Calculations on Sn₃PtTe₈ (space group P3̄m1) with PBEsol yield an energy of formation of -0.21 eV per atom.
With PBEsol, we obtain for the (112̄0) surface plane of NaGdSe₂ (space group R3̄m) (6.2 Å thick layer) a largest spin moment on one atom of 6.932 μB.